compound  space group  theory  mean Bader charge on yttrium atoms [e]  mean Bader charge on platinum atoms [e]  mean Bader charge on zinc atoms [e]
ZnPt2Y  Pnma  r2SCAN  1.83  -1.09  0.35